According to HSE06+BSE, GaNbO$_4$ (F$\bar{4}$3m, #216) (+1.5% uniaxial strain along [110], other dimensions held) has a lowest direct exciton binding energy of 2.579 eV, a spectral position of the lowest-energy bright exciton of 4.221 eV and a BSE refractive index at 589 nm of 1.680.